## diamond cubic Si in Fd-3m, B$_\text{Si}$–Ge$_\text{Si}$, charge -1, C3v symmetry, local vibrational mode: the 2nd highest of 2
HSE06 at r2SCAN's lattice results
harmonic wavenumber for a supercell of 64 lattice sites with single-k-point sampling: 555 cm^-1

## α-cristobalite SiO$_{2}$(101) with a single-silanol density of 4.9 nm⁻², band of the antisymmetric deformation of CH3 bonded to O (4 modes per cell) at the reacting site after the step O-H* + SiPh(OMe)3 → O-SiPh(OMe)2* + MeOH, supercell cross-section 1.6 nm²
r2SCAN+rVV10 results
remark: such values missed their lab check in r2SCAN+rVV10; the product may have lower forms
mean harmonic wavenumber weighted by IR intensity: 1484 cm^-1
harmonic frequency with H replaced by D: 1070 cm^-1